With HSE06, we obtain for the tetragonal Cu3In (100) surface (I4/mmm) (7.6 Å slab) (remark: doubtful: it includes the strain energy of another functional's geometry) a surface energy σ of 1.14 J/m².